DFT results

| compound | space group | theory | average distance from the Ti site to its 8 nearest neighbors [Å] |
|---|---|---|---|
| Mo1 Te6 Ti2 | #12 | r2SCAN+rVV10 | 2.977 |